Simulation summary

harmonic transition-state theory on optB88-vdW//rev-vdW-DF2 predicts that surface reaction Al(CH3O)(CH3)* → Al(CH3O)* + CH3* over Al-terminated D0_23-ZrAl3(110) (remark: the same calculation in rev-vdW-DF2 missed its lab check on barriers) has a log10 kf(200 °C) in s⁻¹ of 3.0, a log10 kf(300 °C) in s⁻¹ of 4.7, a log10 kf(400 °C) in s⁻¹ of 5.9 and a log10(k_rev/s⁻¹) at 300 °C, per site at unit coverages of 11.5.

DFT (PBEsol) gives a random distribution of Ga on the Al sublattice of AlNi (Pm-3m, No. 221) (Al-site fraction 50%, overall site fraction 25.0/100) a typical Al–Al NN distance of 2.85 Å, a typical distance d(Al–Ga) to the closest Ga atom of 2.85 Å, a typical distance d(Al–Ni) to the closest Ni atom of 2.47 Å, a typical Ga–Ga NN distance of 2.88 Å, a typical distance d(Ga–Ni) to the closest Ni atom of 2.47 Å and a typical Ni–Ni NN distance of 2.85 Å.

r2SCAN+rVV10 predicts that a Pca2_1 Hf0.5Zr0.5O2 (001) slab in vacuum (6 cation layers) (polar along c, Hf and Zr alternating plane by plane, 1×2 supercell, 2 OH⁻ added to the positive end and 2 H⁺ added to the negative end of the polarization, 2 Ga replacing Hf and 1 missing O per 53 Å² cell, dopants placed in the outermost cation layer at the positive end) (remark: not checked against measurements; sensitive to the arrangement of H) has a dopant-induced shift in the vacuum-level step ΔE_vac (P+ surface minus P− surface) of 0.10 eV.

PBEsol on r2SCAN geometries predicts that the Sn_W defect in W (Pm-3n, No. 223) (energetically preferred site among the inequivalent ones) (remark: not checked against measurements) has a solution energy of Sn relative to bulk Sn of 1.51 eV.

hybrid DFT (HSE06) gives the Ca_Sn defect in rutile O2Sn (charge -1, spin 1/2, about Cs symmetry, nucleus: Ca with 6 O at 2.19 to 2.37 Å, part of the defect, 2.37 Å from the atom with the most spin) (remark: the isotropic part lacks core polarization) a smallest-magnitude principal value of the ⁴³Ca hyperfine tensor of 2.21 MHz, a ⁴³Ca hyperfine tensor eigenvalue of intermediate absolute value of 2.49 MHz and a largest principal ⁴³Ca hyperfine interaction constant by absolute value of 2.59 MHz.

r2SCAN+rVV10 on rescaled rev-vdW-DF2 geometries predicts that near-surface diffusion of atomic F into the Mo(100) slab (1.3 F nm⁻², initial state: lowest-energy site ≤ 2.15 Å deep, final state: lowest-energy site 2.15–4.3 Å deep) (remark: not checked against measurements) has an overall ΔE‡ (no ZPE correction) of 0.77 eV.

RPBE ΔSCF on r2SCAN+rVV10 geometries gives a surface Co atom (bonded to 9 Co, and to N and C of the adsorbate; 0.2 Å above the adsorbate-free surface's top heavy atom) beside the adsorbed product of the step NMe2* → MeN=CH2* + H* (earlier: NMe2 is adsorbed alone) on uncovered (0001) face of cobalt (surface coverage 1.19 nm⁻²) (remark: its lab check passed, but had no case like this; the product may have lower forms; about the mean of a spin-split line) a Co 2p3/2 chemical shift referenced to the substrate's own Co 2p3/2 line of 0.05 eV.

r2SCAN+rVV10 gives an adsorbed Mg4 cluster on an α-cristobalite SiO2(101) slab with areal densities of 2.4 nm⁻² for OSi(CH3)3 and 2.4 nm⁻² for OH (most favorable adsorption geometry found, cluster unreacted with the surface) (remark: this method missed its lab check) an E_f/atom, referenced to the bulk metal of 1.30 eV and an average binding energy per atom of the supported cluster, free-atom reference (positive = bound) of 0.51 eV.